DFT results

Compound & Symmetry & Case & experiment & Method & Calculated E$_{gap}$ [eV] \\
\hline
orthorhombic tridymite (SiO$_{2}$) & C222$_{1}$ & biaxially strained by +1% in the (001) plane & unstrained SiO2 (phase not stated): band gap = 8.8 eV & DD-RSH-CAM & 10.99 \\
tetragonal In$_{2}$YSi$_{2}$ & I4/mmm & with the lattice vectors of Mg$_{2}$YSi$_{2}$ & - & HSE06 & 0.00 \\
tetragonal BaYTe2F & P4/mmm & at the lattice parameters of BaYSe2F & - & LDA & 0.15 \\
monoclinic CsGaTe$_{2}$ & C2/c & with the lattice vectors of CsGaSe$_{2}$ & - & r2SCAN+D3(BJ) & 1.49 \\